GFN1-xTB (tight binding) predicts that WMoSSe3 in P3m1 (+1.5% biaxial strain in the (0001) plane) has a conduction-band effective mass of 0.93 m₀.